Relaxed structures from a DFT study of Al on Si's site next to Mg on Si's site in Si3N4 (P63/m)

They can include metastable forms and reference structures, such as a clean host or a free molecule. Learned potentials proposed many of the starting structures, and made any amorphous part.

A periodic cell (1 Al, 1 Mg, 96 N and 70 Si atoms, charge -2, net moment 1 μB), relaxed in DD-r2SCAN (24.8% exact exchange):
168
Lattice="0 -13.1054 0 11.3496 -6.5527 0 -3.7832 6.5527 11.5686" pbc="T T T"
N 8.579 -15.253 0.717
Si 5.349 -14.627 0.714
Si 9.988 -14.254 0.716
N 5.098 -12.942 0.683
N 1.35 -11.162 0.72
N 8.951 -11.137 0.72
Si 7.337 -10.472 0.707
Si -0.208 -10.434 0.722
N 0.009 -8.736 0.696
N 4.778 -8.706 0.716
Si 1.592 -8.07 0.717
Si 9.148 -8.058 0.736
Si 6.179 -7.688 0.719
N 1.422 -6.354 0.713
N 8.98 -6.334 0.733
N 5.166 -4.537 0.696
Si 3.576 -3.894 0.717
N 1.025 -2.175 0.71
N 3.769 -2.195 0.725
Si 2.409 -1.15 0.721
N 7.565 -8.735 0.762
N 6.42 -10.976 1.964
N 9.996 -13.325 2.148
Si 5.118 -11.963 2.128
N 6.158 -6.68 2.065
Si 5.996 -5.012 2.142
N 0.041 -4.374 2.123
N 10.33 -17.444 2.163
Si 7.777 -15.73 2.172
N 6.194 -15.044 2.166
N 2.35 -13.327 2.171
Si 2.165 -11.61 2.173
Si 9.791 -11.601 2.183
N 3.724 -10.948 2.154
Si 3.99 -9.248 2.175
N 2.402 -8.529 2.158
N 10.034 -8.47 2.159
Si 1.395 -5.41 2.162
Si 8.948 -5.365 2.167
N 2.799 -4.405 2.167
N 7.579 -4.329 2.168
Si 0.231 -2.677 2.16
N 8.578 -15.226 3.617
Si 5.363 -14.587 3.616
Si 9.992 -14.228 3.618
N 5.147 -12.888 3.616
N 1.325 -11.173 3.617
N 9.085 -11.215 3.617
Mg 7.286 -10.522 3.615
Si -0.222 -10.424 3.621
N 4.735 -8.774 3.615
N 0.006 -8.727 3.618
N 7.681 -8.591 3.612
Si 1.596 -8.071 3.613
Si 9.258 -7.982 3.615
Al 6.135 -7.622 3.612
N 1.421 -6.351 3.611
N 9.07 -6.269 3.618
N 5.182 -4.568 3.611
Si 3.6 -3.896 3.61
N 1.029 -2.194 3.614
N 3.788 -2.186 3.614
Si 2.408 -1.162 3.614
Si 5.117 -11.964 5.104
Si 2.164 -11.61 5.06
N 3.723 -10.948 5.081
Si 3.989 -9.248 5.055
N 2.401 -8.53 5.069
N -1.354 -6.772 5.088
Si 1.396 -5.41 5.061
Si 8.948 -5.365 5.069
Si -1.558 -5.048 5.05
Si 5.997 -5.012 5.081
N 0.042 -4.373 5.104
N 2.8 -4.406 5.052
N 7.58 -4.329 5.062
Si 0.231 -2.678 5.069
Si 7.778 -2.625 5.061
N -1.316 -1.917 5.071
N 6.195 -1.937 5.067
N 2.35 -0.221 5.058
N -1.019 2.214 5.08
N 6.159 -6.681 5.16
N 6.42 -10.978 5.265
N 8.579 -15.253 6.516
N 1.347 -11.163 6.515
N 8.951 -11.137 6.514
Si 7.336 -10.472 6.521
Si -0.21 -10.433 6.522
N 0.007 -8.735 6.541
N 4.778 -8.707 6.513
N 7.565 -8.736 6.462
Si 1.591 -8.069 6.509
Si 9.148 -8.059 6.494
Si -1.363 -7.7 6.521
Si 6.179 -7.688 6.506
N 1.421 -6.354 6.508
N 8.983 -6.335 6.504
N 5.17 -4.535 6.526
Si 3.579 -3.895 6.5
N 1.025 -2.176 6.517
N 3.771 -2.195 6.503
Si 5.35 -1.521 6.52
Si 2.409 -1.152 6.507
N 5.097 -12.941 6.55
Si 1.377 -5.407 7.949
N 2.776 -4.397 7.937
N -1.369 -1.958 7.945
N 2.371 -0.207 7.95
Si 2.203 1.509 7.95
Si 5.162 -11.959 7.96
N 6.564 -10.955 8.006
N 3.784 -10.922 7.965
Si 3.995 -9.214 7.952
N 2.411 -8.524 7.96
N -1.396 -6.755 7.966
N 6.165 -6.758 7.971
Si -1.584 -5.036 7.952
Si 5.991 -5.041 7.954
N 0.005 -4.372 7.964
N 7.574 -4.368 7.95
Si 0.208 -2.666 7.952
Si 7.774 -2.659 7.954
N 6.198 -1.962 7.963
Si -2.406 1.149 7.952
N -1.018 2.173 7.963
Si 7.364 -10.449 9.418
N -0.003 -8.737 9.412
N 4.794 -8.715 9.404
N 7.567 -8.738 9.39
Si 1.582 -8.065 9.399
Si -1.376 -7.7 9.405
Si 6.191 -7.703 9.402
N 1.399 -6.353 9.388
N -2.404 -4.587 9.41
N 5.165 -4.586 9.395
Si 3.583 -3.899 9.377
N 1.01 -2.167 9.395
N 3.783 -2.187 9.395
Si -2.2 -1.517 9.392
Si 5.365 -1.51 9.407
Si 2.405 -1.153 9.39
N -2.376 0.201 9.395
N 5.182 0.203 9.415
N 1.369 1.962 9.393
Si -0.207 2.661 9.403
N -2.772 4.389 9.4
N 3.787 -10.921 10.846
Si 3.991 -9.212 10.847
N 2.413 -8.518 10.842
N -1.413 -6.758 10.847
N 6.175 -6.756 10.842
Si 1.381 -5.407 10.841
N 0.005 -4.369 10.843
N 2.783 -4.402 10.79
N 7.571 -4.371 10.828
Si 0.213 -2.662 10.847
Si 7.773 -2.664 10.845
N -1.37 -1.969 10.833
N 2.377 -0.206 10.82
Si -2.408 1.145 10.841
Si 2.203 1.511 10.838
N -1.011 2.157 10.842
Si 5.161 -11.954 10.853
N 6.55 -10.933 10.857
Si -1.576 -5.04 10.852
Si 5.982 -5.038 10.851
N 6.197 -1.957 10.853

A periodic cell (1 Al, 1 Mg, 96 N and 70 Si atoms, charge -1), relaxed in r2SCAN:
168
Lattice="0 -13.173 0 11.4081 -6.5865 0 -3.8027 6.5865 11.6245" pbc="T T T"
N 8.623 -15.334 0.719
Si 5.371 -14.704 0.716
Si 10.036 -14.329 0.714
N 5.13 -13.007 0.685
N 1.355 -11.219 0.721
N 8.99 -11.208 0.717
Si -0.21 -10.492 0.718
Si 7.37 -10.54 0.71
N 0.007 -8.783 0.682
N 4.795 -8.742 0.722
Si 1.599 -8.11 0.721
Si 6.21 -7.736 0.746
N 1.425 -6.387 0.718
N 9.04 -6.373 0.734
N 5.191 -4.598 0.716
Si 3.599 -3.925 0.727
N 0.984 -2.159 0.742
N 3.78 -2.212 0.729
Si 2.406 -1.161 0.734
N 7.594 -8.795 0.819
Si 9.178 -8.105 0.773
N 6.454 -11.025 1.987
Si 5.145 -12.028 2.137
N 6.252 -6.75 2.13
N 0.03 -4.395 2.137
N 10.384 -17.551 2.17
Si 7.816 -15.816 2.18
N 6.226 -15.127 2.172
N 2.362 -13.391 2.184
N 10.041 -13.392 2.155
Si 2.177 -11.668 2.183
Si 9.833 -11.66 2.19
N 3.745 -11.004 2.164
Si 4.014 -9.299 2.185
N 2.421 -8.572 2.169
Si 1.395 -5.435 2.173
Si 8.991 -5.405 2.175
Si 6.036 -5.057 2.17
N 2.806 -4.432 2.178
N 7.621 -4.359 2.182
Si 0.196 -2.689 2.201
N 9.992 -8.553 2.256
N 8.624 -15.306 3.631
Si 5.388 -14.674 3.628
Si 10.043 -14.304 3.629
N 5.151 -12.972 3.619
N 1.332 -11.229 3.635
N 9.127 -11.231 3.629
Si -0.222 -10.481 3.631
Mg 7.322 -10.507 3.623
N 0.007 -8.775 3.627
N 4.797 -8.845 3.631
Si 1.605 -8.114 3.627
N 1.428 -6.387 3.628
N 9.048 -6.331 3.639
N 5.204 -4.561 3.617
Si 3.608 -3.909 3.622
N 1.056 -2.214 3.628
N 3.805 -2.196 3.635
Si 2.428 -1.161 3.631
Al 6.182 -7.666 3.705
Si 9.282 -8.042 3.765
N 7.711 -8.63 4.4
Si 5.123 -12.057 5.11
Si 2.169 -11.673 5.087
N 3.741 -11.014 5.106
Si 4.011 -9.313 5.067
N 2.428 -8.573 5.087
N -1.365 -6.8 5.103
Si 1.415 -5.446 5.085
Si 8.973 -5.374 5.086
Si -1.549 -5.068 5.053
Si 6 -4.972 5.105
N 0.057 -4.398 5.127
N 2.817 -4.426 5.08
N 7.607 -4.334 5.09
Si 0.306 -2.704 5.106
Si 7.819 -2.622 5.087
N -1.191 -1.866 5.133
N 6.228 -1.941 5.092
N 2.359 -0.223 5.089
N -1.029 2.213 5.094
N 6.458 -11.1 5.238
N 6.07 -6.643 5.185
N 7.651 -8.734 6.006
N 9.012 -11.187 6.533
Si 7.384 -10.617 6.476
Si -0.212 -10.488 6.549
N 4.823 -8.771 6.539
Si 1.603 -8.115 6.535
Si -1.366 -7.736 6.546
Si 6.133 -7.658 6.495
N 1.433 -6.392 6.539
N 9.02 -6.345 6.539
Si 3.588 -3.9 6.54
N 3.797 -2.197 6.541
Si -2.102 -1.448 6.504
N 8.626 -15.323 6.551
N 5.119 -13.011 6.58
N 1.352 -11.221 6.55
N 0.009 -8.781 6.558
N 5.196 -4.513 6.573
N 1.074 -2.207 6.573
Si 5.384 -1.532 6.557
Si 2.438 -1.147 6.552
Si 5.188 -12.016 7.984
N 3.806 -10.976 8
N 6.608 -10.976 7.993
Si 4.014 -9.265 7.991
N 2.43 -8.567 7.993
N -1.404 -6.791 8.003
N 6.217 -6.797 7.985
Si 1.389 -5.439 7.987
Si -1.585 -5.069 7.99
Si 6.026 -5.048 7.988
N 0.006 -4.397 7.999
N 2.788 -4.419 7.98
N 7.616 -4.38 7.991
Si 0.225 -2.69 7.994
Si 7.817 -2.66 8
N -1.383 -1.968 7.972
N 6.234 -1.966 8.012
N 2.388 -0.203 8.003
Si -2.416 1.176 8.002
Si 2.213 1.519 7.995
N -1.018 2.189 8.003
N 7.61 -8.779 9.334
Si 7.411 -10.504 9.437
N 4.819 -8.759 9.445
Si 1.591 -8.107 9.442
Si 6.219 -7.744 9.434
N 1.407 -6.387 9.432
N -2.416 -4.614 9.447
N 5.19 -4.624 9.438
Si 3.603 -3.921 9.425
N 1.007 -2.169 9.445
Si -2.208 -1.509 9.433
Si 2.418 -1.159 9.449
N -2.387 0.21 9.44
N 1.379 1.969 9.448
N -0.002 -8.782 9.452
Si -1.384 -7.741 9.455
N 3.804 -2.198 9.453
Si 5.394 -1.513 9.464
N 5.233 0.214 9.45
Si -0.203 2.677 9.454
N -2.792 4.418 9.46
N 2.793 -4.424 10.843
Si 5.196 -12.015 10.901
N 3.811 -10.98 10.9
N 6.588 -10.978 10.887
Si 4.009 -9.261 10.9
N 2.422 -8.568 10.893
N -1.423 -6.796 10.904
N 6.216 -6.799 10.881
Si 1.385 -5.436 10.891
Si -1.586 -5.071 10.905
Si 6.015 -5.07 10.901
N 0.001 -4.39 10.893
N 7.609 -4.392 10.884
Si 0.208 -2.675 10.902
Si 7.8 -2.673 10.912
N -1.387 -1.98 10.879
N 6.21 -1.974 10.93
N 2.402 -0.215 10.894
Si -2.42 1.157 10.9
Si 2.219 1.51 10.9
N -1.015 2.169 10.899

A periodic cell (1 Al, 1 Mg, 96 N and 70 Si atoms, charge -2, net moment 1 μB), relaxed in r2SCAN:
168
Lattice="0 -13.173 0 11.4081 -6.5865 0 -3.8027 6.5865 11.6245" pbc="T T T"
N 8.623 -15.331 0.721
Si 5.377 -14.703 0.718
Si 10.039 -14.328 0.719
N 5.125 -13.009 0.686
N 1.357 -11.219 0.723
N 8.997 -11.195 0.724
Si -0.208 -10.488 0.726
Si 7.374 -10.529 0.712
N 0.009 -8.781 0.698
N 4.802 -8.751 0.72
Si 1.6 -8.111 0.72
Si 9.197 -8.098 0.742
Si 6.208 -7.726 0.724
N 1.43 -6.387 0.716
N 9.027 -6.367 0.737
N 5.192 -4.56 0.699
Si 3.595 -3.914 0.72
N 1.031 -2.186 0.714
N 3.789 -2.206 0.729
Si 2.421 -1.156 0.725
N 7.604 -8.78 0.768
N 6.454 -11.033 1.975
Si 5.145 -12.025 2.138
N 6.186 -6.714 2.076
N 0.041 -4.396 2.133
N 10.384 -17.534 2.173
Si 7.817 -15.811 2.182
N 6.227 -15.121 2.177
N 2.362 -13.395 2.182
N 10.047 -13.394 2.158
Si 2.177 -11.67 2.184
Si 9.841 -11.661 2.195
N 3.744 -11.004 2.165
Si 4.011 -9.295 2.187
N 2.415 -8.573 2.169
N 10.087 -8.512 2.171
Si 1.403 -5.438 2.172
Si 8.994 -5.392 2.178
Si 6.027 -5.038 2.153
N 2.813 -4.429 2.177
N 7.618 -4.351 2.178
Si 0.232 -2.691 2.171
N 8.622 -15.304 3.634
Si 5.391 -14.662 3.634
Si 10.043 -14.302 3.635
N 5.175 -12.955 3.634
N 9.129 -11.275 3.634
N 1.331 -11.231 3.635
Mg 7.325 -10.567 3.632
Si -0.223 -10.478 3.638
N 0.006 -8.772 3.635
N 4.761 -8.818 3.632
N 7.72 -8.634 3.63
Si 1.604 -8.113 3.631
Si 9.296 -8.026 3.633
Al 6.174 -7.665 3.63
N 1.43 -6.384 3.629
N 9.118 -6.301 3.635
N 5.208 -4.59 3.629
Si 3.619 -3.916 3.627
N 1.036 -2.206 3.631
N 3.808 -2.197 3.632
Si 2.421 -1.168 3.632
Si 5.144 -12.025 5.129
Si 2.176 -11.67 5.085
N 3.743 -11.004 5.106
Si 4.01 -9.296 5.078
N 2.414 -8.574 5.093
N -1.362 -6.807 5.113
Si 1.403 -5.438 5.085
Si 8.995 -5.393 5.093
Si -1.566 -5.074 5.073
Si 6.028 -5.038 5.105
N 0.042 -4.396 5.128
N 2.815 -4.429 5.076
N 7.619 -4.351 5.086
Si 0.232 -2.691 5.092
Si 7.817 -2.638 5.086
N -1.321 -1.926 5.095
N 6.228 -1.946 5.092
N 2.362 -0.222 5.083
N -1.025 2.225 5.104
N 6.187 -6.715 5.184
N 6.454 -11.035 5.288
N 8.623 -15.331 6.548
N 1.353 -11.221 6.547
N 8.996 -11.196 6.545
N 4.802 -8.751 6.544
N 7.604 -8.781 6.491
Si 1.599 -8.111 6.54
Si 9.197 -8.1 6.523
Si 6.209 -7.726 6.536
N 1.429 -6.387 6.539
N 9.029 -6.368 6.535
Si 3.597 -3.915 6.532
N 1.031 -2.186 6.549
N 3.79 -2.206 6.535
Si 2.421 -1.157 6.539
N 5.124 -13.008 6.582
Si -0.21 -10.487 6.554
Si 7.374 -10.529 6.552
N 0.007 -8.78 6.573
Si -1.37 -7.74 6.552
N 5.196 -4.558 6.558
Si 5.378 -1.529 6.552
Si 5.188 -12.021 7.999
N 3.803 -10.978 8.003
N 6.598 -11.012 8.044
Si 4.015 -9.261 7.99
N 2.424 -8.568 7.998
N -1.404 -6.79 8.005
N 6.196 -6.793 8.009
Si 1.385 -5.435 7.987
Si -1.593 -5.062 7.99
Si 6.021 -5.067 7.992
N 0.005 -4.394 8.003
N 2.79 -4.42 7.975
N 7.613 -4.39 7.989
Si 0.209 -2.68 7.99
Si 7.814 -2.672 7.993
N -1.376 -1.968 7.982
N 6.23 -1.972 8.002
N 2.383 -0.208 7.988
Si -2.418 1.155 7.99
Si 2.214 1.517 7.988
N -1.023 2.184 8.002
N 4.819 -8.76 9.449
N 7.606 -8.784 9.432
Si 1.59 -8.106 9.444
Si 6.223 -7.742 9.447
N 1.406 -6.386 9.433
N 5.191 -4.61 9.441
Si 3.602 -3.92 9.422
N 1.015 -2.178 9.44
N 3.802 -2.198 9.444
Si -2.21 -1.524 9.436
Si 2.416 -1.159 9.436
N -2.388 0.202 9.44
N 1.376 1.972 9.438
Si -0.208 2.675 9.449
N -2.787 4.413 9.446
Si 7.402 -10.504 9.463
N -0.003 -8.783 9.458
Si -1.384 -7.739 9.451
N -2.417 -4.611 9.456
Si 5.393 -1.517 9.454
N 5.209 0.204 9.461
N 2.797 -4.425 10.843
Si 5.187 -12.016 10.906
N 3.806 -10.977 10.899
N 6.583 -10.99 10.909
Si 4.012 -9.259 10.899
N 2.426 -8.561 10.894
N -1.421 -6.792 10.899
N 6.207 -6.791 10.894
Si 1.388 -5.435 10.893
Si -1.585 -5.066 10.904
Si 6.013 -5.065 10.904
N 0.005 -4.392 10.895
N 7.61 -4.394 10.881
Si 0.214 -2.676 10.9
Si 7.813 -2.678 10.898
N -1.377 -1.979 10.885
N 6.229 -1.967 10.907
N 2.389 -0.207 10.873
Si -2.421 1.151 10.894
Si 2.214 1.519 10.89
N -1.017 2.167 10.895

The perfect supercell (96 N and 72 Si atoms), relaxed in HSEsol:
168
Lattice="0 -13.1122 0 11.3555 -6.5561 0 -3.7852 6.5561 11.567" pbc="T T T"
N 8.591 -15.277 0.723
Si 5.371 -14.632 0.723
Si 9.985 -14.256 0.723
N 5.184 -12.914 0.723
N 1.364 -11.145 0.723
N 8.934 -11.146 0.723
Si -0.218 -10.449 0.723
Si 7.353 -10.449 0.723
N -0.001 -8.742 0.723
N 4.805 -8.721 0.723
N 7.57 -8.742 0.723
Si 1.586 -8.076 0.723
Si 9.156 -8.076 0.723
Si 6.2 -7.7 0.723
N 1.399 -6.358 0.723
N 8.969 -6.358 0.723
N 5.149 -4.589 0.723
Si 3.567 -3.893 0.723
N 1.02 -2.165 0.723
N 3.784 -2.186 0.723
Si 2.415 -1.144 0.723
N 10.334 -17.503 2.169
Si 7.787 -15.776 2.169
N 6.205 -15.079 2.169
N 2.385 -13.311 2.169
N 9.955 -13.311 2.169
Si 5.154 -11.968 2.169
Si 2.198 -11.593 2.169
Si 9.768 -11.593 2.169
N 3.784 -10.927 2.169
N 6.549 -10.947 2.169
Si 4.001 -9.22 2.169
N 2.42 -8.523 2.169
N 9.99 -8.523 2.169
N 6.17 -6.755 2.169
Si 1.369 -5.412 2.169
Si 8.939 -5.412 2.169
Si 5.983 -5.036 2.169
N -0.001 -4.371 2.169
N 2.763 -4.391 2.169
N 7.57 -4.371 2.169
Si 0.216 -2.664 2.169
N 8.591 -15.277 3.615
Si 5.371 -14.632 3.615
Si 9.985 -14.256 3.615
N 5.184 -12.914 3.615
N 1.364 -11.145 3.615
N 8.934 -11.146 3.615
Si -0.218 -10.449 3.615
Si 7.353 -10.449 3.615
N -0.001 -8.742 3.615
N 4.805 -8.721 3.615
N 7.57 -8.742 3.615
Si 1.586 -8.076 3.615
Si 9.156 -8.076 3.615
Si 6.2 -7.7 3.615
N 1.399 -6.358 3.615
N 8.969 -6.358 3.615
N 5.149 -4.589 3.615
Si 3.567 -3.893 3.615
N 1.02 -2.165 3.615
N 3.784 -2.186 3.615
Si 2.415 -1.144 3.615
Si 5.154 -11.968 5.061
Si 2.198 -11.593 5.061
N 3.784 -10.927 5.061
N 6.549 -10.947 5.061
Si 4.001 -9.22 5.061
N 2.42 -8.523 5.061
N -1.4 -6.755 5.061
N 6.17 -6.755 5.061
Si 1.369 -5.412 5.061
Si 8.939 -5.412 5.061
Si -1.588 -5.036 5.061
Si 5.983 -5.036 5.061
N -0.001 -4.371 5.061
N 2.763 -4.391 5.061
N 7.57 -4.371 5.061
Si 0.216 -2.664 5.061
Si 7.787 -2.664 5.061
N -1.365 -1.967 5.061
N 6.205 -1.967 5.061
N 2.385 -0.198 5.061
N -1.022 2.165 5.061
N 8.591 -15.277 6.507
N 5.184 -12.914 6.507
N 1.364 -11.146 6.507
N 8.934 -11.145 6.507
Si -0.218 -10.449 6.507
Si 7.353 -10.449 6.507
N -0.001 -8.742 6.507
N 4.805 -8.721 6.507
N 7.57 -8.742 6.507
Si 1.586 -8.076 6.507
Si 9.156 -8.076 6.507
Si -1.371 -7.7 6.507
Si 6.2 -7.7 6.507
N 1.399 -6.358 6.507
N 8.969 -6.358 6.507
N 5.149 -4.589 6.507
Si 3.567 -3.893 6.507
N 1.02 -2.165 6.507
N 3.784 -2.186 6.507
Si 5.371 -1.52 6.507
Si 2.415 -1.144 6.507
Si 5.154 -11.968 7.953
N 3.784 -10.927 7.953
N 6.549 -10.947 7.953
Si 4.001 -9.22 7.953
N 2.42 -8.523 7.953
N -1.4 -6.755 7.953
N 6.17 -6.755 7.953
Si 1.369 -5.412 7.953
Si -1.588 -5.036 7.953
Si 5.983 -5.036 7.953
N -0.001 -4.371 7.953
N 2.763 -4.391 7.953
N 7.57 -4.371 7.953
Si 0.216 -2.664 7.953
Si 7.787 -2.664 7.953
N -1.365 -1.967 7.953
N 6.205 -1.967 7.953
N 2.385 -0.198 7.953
Si -2.416 1.144 7.953
Si 2.198 1.52 7.953
N -1.022 2.165 7.953
Si 7.353 -10.449 9.399
N -0.001 -8.742 9.399
N 4.805 -8.721 9.399
N 7.57 -8.742 9.399
Si 1.586 -8.076 9.399
Si -1.371 -7.7 9.399
Si 6.2 -7.7 9.399
N 1.399 -6.358 9.399
N -2.421 -4.589 9.399
N 5.149 -4.589 9.399
Si 3.567 -3.893 9.399
N 1.02 -2.165 9.399
N 3.784 -2.186 9.399
Si -2.199 -1.52 9.399
Si 5.371 -1.52 9.399
Si 2.415 -1.144 9.399
N -2.386 0.198 9.399
N 5.184 0.198 9.399
N 1.364 1.967 9.399
Si -0.218 2.663 9.399
N -2.765 4.391 9.399
Si 5.154 -11.968 10.845
N 3.784 -10.927 10.845
N 6.549 -10.947 10.844
Si 4.001 -9.22 10.845
N 2.42 -8.523 10.845
N -1.4 -6.755 10.845
N 6.17 -6.755 10.845
Si 1.369 -5.412 10.844
Si -1.588 -5.036 10.845
Si 5.983 -5.036 10.845
N -0.001 -4.371 10.845
N 2.763 -4.391 10.844
N 7.57 -4.371 10.845
Si 0.216 -2.664 10.845
Si 7.787 -2.664 10.845
N -1.365 -1.967 10.845
N 6.205 -1.967 10.845
N 2.385 -0.198 10.845
Si -2.416 1.144 10.845
Si 2.198 1.52 10.845
N -1.022 2.165 10.844

A periodic cell (1 Al, 1 Mg, 96 N and 70 Si atoms, net moment 1 μB), relaxed in HSEsol:
168
Lattice="0 -13.1122 0 11.3555 -6.5561 0 -3.7852 6.5561 11.567" pbc="T T T"
N 8.587 -15.266 0.713
Si 5.346 -14.653 0.707
Si 9.986 -14.265 0.701
N 5.094 -12.963 0.675
N 1.35 -11.154 0.722
N 8.951 -11.145 0.693
Si 7.327 -10.5 0.691
Si -0.214 -10.441 0.716
N 0.006 -8.736 0.69
N 4.787 -8.714 0.72
Si 1.597 -8.078 0.721
Si 6.185 -7.696 0.741
N 1.404 -6.36 0.718
N 9.001 -6.358 0.736
N 5.161 -4.573 0.713
Si 3.574 -3.908 0.72
N 3.757 -2.206 0.725
N 0.977 -2.145 0.744
Si 2.399 -1.149 0.731
N 7.551 -8.767 0.831
Si 9.129 -8.083 0.771
N 6.461 -11.041 1.978
Si 5.116 -12.001 2.124
Si 9.806 -11.615 2.11
N 6.23 -6.711 2.117
N 0.017 -4.369 2.144
N 10.332 -17.471 2.162
Si 7.783 -15.748 2.167
N 6.198 -15.068 2.158
N 2.353 -13.321 2.174
N 9.967 -13.322 2.151
Si 2.172 -11.605 2.173
N 3.742 -10.957 2.151
Si 4.011 -9.262 2.172
N 2.426 -8.531 2.162
Si 1.388 -5.419 2.164
Si 8.945 -5.383 2.162
Si 6.005 -5.023 2.156
N 2.778 -4.41 2.166
N 7.586 -4.34 2.171
Si 0.199 -2.662 2.195
N 9.922 -8.553 2.264
N 8.59 -15.237 3.612
Si 5.364 -14.624 3.609
Si 10.001 -14.25 3.61
N 5.117 -12.93 3.599
N 1.336 -11.16 3.619
N 9.077 -11.164 3.606
Si -0.222 -10.436 3.614
Mg 7.207 -10.346 3.584
N 4.823 -8.831 3.609
N 0.01 -8.733 3.61
Si 1.606 -8.085 3.61
N 1.403 -6.363 3.609
N 9.007 -6.301 3.622
N 5.172 -4.537 3.597
Si 3.58 -3.889 3.602
N 1.053 -2.196 3.612
N 3.784 -2.189 3.616
Si 2.427 -1.144 3.615
Al 6.161 -7.603 3.69
Si 9.238 -7.991 3.759
N 7.684 -8.57 4.422
Si 4.013 -9.275 5.043
Si 5.108 -12.02 5.079
Si 2.168 -11.607 5.064
N 3.744 -10.965 5.082
N 2.437 -8.53 5.057
N -1.387 -6.758 5.069
Si 1.408 -5.428 5.056
Si 8.928 -5.35 5.064
Si -1.522 -5.051 5.093
Si 5.968 -4.935 5.079
N 0.045 -4.369 5.083
N 2.788 -4.401 5.052
N 7.573 -4.314 5.064
Si 0.316 -2.676 5.086
Si 7.788 -2.614 5.063
N -1.19 -1.875 5.112
N 6.203 -1.942 5.065
N 2.351 -0.212 5.065
N -1.026 2.202 5.069
N 6.475 -11.094 5.186
N 6.047 -6.602 5.166
N 7.617 -8.694 5.959
Si 7.345 -10.558 6.445
N 8.59 -15.254 6.519
N 5.099 -12.958 6.545
N 1.351 -11.153 6.517
N 8.974 -11.117 6.513
Si -0.214 -10.437 6.515
N 0.009 -8.733 6.512
N 4.823 -8.742 6.505
Si 1.603 -8.082 6.499
Si -1.362 -7.7 6.522
Si 6.116 -7.619 6.466
N 1.412 -6.365 6.499
N 8.976 -6.324 6.506
N 5.165 -4.484 6.536
Si 3.561 -3.877 6.506
N 1.078 -2.195 6.543
N 3.779 -2.185 6.507
Si 5.363 -1.535 6.526
Si -2.094 -1.449 6.481
Si 2.436 -1.13 6.522
Si 5.161 -11.969 7.945
N 6.572 -10.923 7.947
N 2.427 -8.529 7.947
N 6.194 -6.761 7.945
Si 1.378 -5.421 7.946
Si 5.996 -5.019 7.939
N 2.766 -4.4 7.936
N -1.375 -1.969 7.938
N 3.792 -10.927 7.962
Si 4.006 -9.226 7.951
N -1.4 -6.752 7.963
Si -1.577 -5.036 7.97
N 0.007 -4.376 7.953
N 7.581 -4.362 7.951
Si 0.232 -2.677 7.958
Si 7.786 -2.652 7.964
N 6.207 -1.966 7.974
N 2.38 -0.194 7.965
Si -2.407 1.165 7.963
Si 2.203 1.521 7.957
N -1.018 2.179 7.961
N 7.575 -8.739 9.288
Si 7.367 -10.452 9.392
N -0.003 -8.742 9.4
N 4.805 -8.721 9.397
Si 1.586 -8.08 9.391
Si -1.374 -7.701 9.411
Si 6.194 -7.705 9.385
N 1.393 -6.367 9.381
N -2.411 -4.584 9.407
N 5.161 -4.598 9.381
Si 3.577 -3.901 9.372
N 1.009 -2.16 9.4
N 3.785 -2.189 9.41
Si -2.196 -1.51 9.391
Si 5.37 -1.515 9.418
Si 2.411 -1.148 9.403
N -2.379 0.202 9.394
N 5.213 0.206 9.404
N 1.371 1.966 9.403
Si -0.208 2.664 9.406
N -2.775 4.398 9.416
Si 5.17 -11.969 10.849
N 6.551 -10.927 10.836
Si 3.996 -9.226 10.842
N 2.413 -8.54 10.835
N 6.189 -6.761 10.825
Si 1.368 -5.424 10.832
Si 5.991 -5.04 10.822
N 0 -4.373 10.835
N 2.771 -4.41 10.784
N 7.576 -4.371 10.836
Si 0.214 -2.667 10.848
N -1.376 -1.974 10.831
N 2.396 -0.211 10.842
Si -2.411 1.145 10.843
Si 2.207 1.508 10.846
N -1.017 2.157 10.843
N 3.795 -10.936 10.85
N -1.419 -6.76 10.852
Si -1.583 -5.041 10.856
Si 7.768 -2.659 10.859
N 6.178 -1.978 10.881
